DFT results

rhombohedral barium titanium oxide, La dopant on a Ti site; DD-RSH-CAM; La displacement from the ideal lattice site, charge state +1 0.20 angstrom